Simulation summary

| Formula | Space group | Case | Method | Remark | Result |
|---|---|---|---|---|---|
| NbTaZn6 | Pmm2 | - | rMS-RPBEl | doubtful: it includes the strain energy of another functional's geometry | ΔE_mix vs. P-6m2 TaZn3 and P-6m2 NbZn3 0.740 meV per atom |
| Si4Zr5 | P63/mcm | As_Si defect (13-fold site), 1 in every 16 substituted | GAM | doubtful: it includes the strain energy of another functional's geometry | substitution energy 0.15 eV |
| CoY2Zn(110) slab | P4/mmm | 4.8 Å thick film | HSE06 | doubtful | density of states within about 0.2 eV of the Fermi energy 0.526 states/eV per atom |
| Pb3SeSn2Te4(110) slab | I4/mmm | 6.3 Å thick film | HSE06 | - | surface energy γ 0.10 J/m² |
| AsCuO4(110) slab | I41md | 4.5 Å thick film | PBEsol+U | - | electron affinity 7.32 eV |
| Ga12Lu4Ni | Im-3m | Hf_Lu defect, 1 in every 8 substituted | r2SCAN | - | unit cell dimension a 8.367 angstrom; average distance from the impurity site to the 12 nearest atoms 2.941 angstrom; relative change in mean atomic volume -0.831 % |
| Ga6Ti5V(001) slab | Immm | 17.5 Å thick film | r2SCAN | - | surface energy γ 1.50 J/m² |
| RbK2I3 | Immm | - | PBEsol+D3 | - | calculated largest E_g near the Fermi energy 3.863 eV; calculated HOMO-LUMO energy gap ΔE_HL 3.863 eV |
| GaHgSbTe(11-20) slab | R3m | 4.4 Å thick film | HSE06 | - | electron affinity 3.63 eV |
| Sc4Ag2ZnAl | R-3m | neutral Al vacancy, 32-atom cell | r2SCAN | doubtful: the result may have an error that comes from the set-up or the analysis | average outward movement of the atoms coordinating the defect site 0.005 angstrom |
| Mg2RuPt9 | P4/mmm | Co substituting for Ru, 1 in 4 | PBEsol | - | density of states within about 0.4 eV of the Fermi energy 0.920 states/eV per atom; spin polarisation in the vicinity of the Fermi level -4.58 %; total magnetic moment per cell 3.699 Bohr magnetons; maximum atom-resolved spin moment 2.077 Bohr magnetons |
| Y2AsSb | P63/mmc | (11-20) surface, 8.3 Å film | HSEsol | doubtful: this k-mesh is coarse for a metal | IP 4.19 eV |
| In3MgPrPt | Pmma | - | r2SCAN | - | density of states within about 0.4 eV of the Fermi energy 0.595 states/eV per atom; spin polarisation in the vicinity of the Fermi level 69.73 %; maximum atom-resolved spin moment 2.173 Bohr magnetons |
| Al6Ru | Cmcm | - | vdW-DF-C09 | - | density of states within about 0.4 eV of the Fermi energy 0.277 states/eV per atom |
| F6Na2Th | P-31m | - | PET-MAD-S 1.6 (machine-learned potential) | - | single-crystal elastic constant C44 33.82 GPa; ν_H 0.305; polycrystalline longitudinal sound velocity 3.714 km s⁻¹; transverse sound velocity v_t of the polycrystalline aggregate 1.968 km s⁻¹; elastic-constant Debye temperature T_D 262.2 K |
| Co2Ge2Pd(100) slab | P4/mbm | 10.2 Å thick film | r2SCAN | doubtful | density of states within about 0.2 eV of the Fermi energy 0.553 states/eV per atom; spin polarisation in the vicinity of the Fermi level -8.05 %; maximum atom-resolved spin moment 1.760 Bohr magnetons |
| Ag2GeTe4Zn | I-4 | vanadium replacing Ge, 1 in every 4 substituted | BEEF-vdW | - | calculated HOMO-LUMO energy gap ΔE_HL 0.000 eV |
| rhodium(III) fluoride (RhF3) | Fd-3m | Vac_F^× defect, F-rich limit, 32-atom supercell | PBEsol | - | ΔE_f 3.98 eV |
| CoMoP2(11-20) slab | P63/mmc | 8.2 Å thick film | PBEsol | - | density of states within about 0.2 eV of the Fermi energy 0.725 states/eV per atom |
| Pt2In3 | P-3m1 | Pb substituting for In (6-fold site), 1 in 18 | HSE06 | - | density of states within about 0.4 eV of the Fermi energy 0.218 states/eV per atom |
| Ca3Ga5 | P21/m | H_i^× defect, 32-atom host supercell | LDA | - | density of states within about 0.4 eV of the Fermi energy 0.341 states/eV per atom |
| Hf4S8Te2Zr | C2/m | - | r2SCAN | doubtful: it includes the strain energy of another functional's geometry | formation energy per atom -1.64 eV atom⁻¹ |
| rubidium polyphosphate (RbPO3) | P21/c | (001) slab, 12.0 Å thick film | HSE06 | - | electron affinity 0.81 eV |
| Fe4B3 | C2/c | (001) surface, 7.4 Å film | PBEsol | - | net magnetization 0.88 μB per atom |